Simulation summary

tetragonal La2Ni4BiAs3 (space group #115) by r2SCAN -> Bi quadrupolar coupling magnitude 560 MHz, highest ν_NQR(Bi) 93.4 MHz